Formula; Case; Theory; Remark; Electron spin dipole-dipole part of the fine-structure parameter D [MHz]; Magnitude of the spin-spin contribution to the fine-structure parameter E [MHz]
β-SiC; Si vacancy adjacent to an O-on-C substitution, 3C polytype, q = +1, S = 3/2, near-C3v symmetry; PBEsol on HSE06 geometries; "such values missed their lab check; a state with opposed spins is lower; not HSE06's ground state; not corrected for spin contamination"; 1122; 0.00
low quartz (SiO2); N-on-O substitution, +1 charge state, S = 1, near-C1 symmetry; r2SCAN on HSE06 geometries; "such values missed their lab check; HSE06, which gave the structure, may spread the hole too far; not corrected for spin contamination"; 48730; 283